Calculated properties

MoSnO2 (No. 156) was studied in rev-vdW-DF2, where its average volume per atom equals 13.6 A^3/atom. Within rev-vdW-DF2, PF3 (Ama2) (-1.5% biaxial strain in the (100) plane) is found to have a conduction-band effective mass of 2.10 m0. ordered Y2Se0.5Te2.5 (No. 12) (cell parameters taken from Y4STe5) was studied in HISS (remark: doubtful), where its calculated Eg (direct) equals 0.554 eV. Sb2S3 (No. 167) (P = 0.5 GPa) was studied in TM, where its median of the energy distribution of optical transitions equals 3.668 eV. Within HSE, Nb7Ni (No. 229) is found to have an E_f of 0.02 eV per atom. CaPtPdGe2 (No. 119) (cell parameters taken from CaCoPdGe2) was studied in PET-OMat-S (machine-learned potential), where its G_Hill equals 19.53 GPa, its Hill-averaged Young's modulus equals 55.66 GPa, its C11 equals 148.2 GPa, its C12 equals 91.93 GPa, its C13 equals 121.2 GPa and its C33 equals 179.7 GPa. FePt3Ni8 (No. 10) (+1.5% biaxial strain parallel to (100)) was studied in EAM (force field), where its strain energy Es equals 3.575 meV atom⁻¹ and its ⟨σ∥⟩ (tension positive) equals 3.180 GPa. Within GGA-PBEsol, KMg4As3 (No. 166) (cell parameters taken from KMg4Sb3) is found to have a calculated Eg of 0.23 eV. InAl4PSb4 (No. 82) (P = 1 GPa) was studied in evGW0@r2SCAN, where its calculated Eg (direct) equals 2.100 eV. Ta2WCo5 (No. 47) (P = 12 GPa) was studied in SevenNet-0 (machine-learned potential), where its average volume per atom equals 12.3 A^3/atom. Within rev-vdW-DF2, ReWTe4 (No. 164) is found to have a net magnetic moment μ of 0.11 Bohr magnetons per atom. Within mBEEF, InZrCu4 (F-43m) is found to have an E_f of -0.19 eV per atom. Within HSE06+D3, RuO4 (No. 15) (P = 1 GPa) is found to have a conduction-band effective mass of 2.23 m0. Within GGA-PBEsol, ErOF (R-3m) (+2% biaxial strain in the (0001) plane) is found to have an out-of-plane strain normal to (0001) of -1.885 %. Within SevenNet-l3i5 (machine-learned potential), Hf3Si2 (No. 127) is found to have an average volume per atom of 18.1 A^3/atom. Cu3HgZn (C2/c) was studied in r²SCAN, where its mean distance d_avg of the 12 nearest atoms from the Hg site equals 2.716 Å.